First-principles data

LAK run on O_N in an amorphous-HfO2 stack between TiN(111) electrodes carrying 5.2×10¹⁴ additional O per cm², 3.6 Å inside the electrode from interface 1, at a site bonded to 6 Ti, 8.6×10¹³ per cm² (remark: one site in one model; not checked against measurements) finished: E_f at the electrode's EF (O2 and N2 molecule references) = -1.86 eV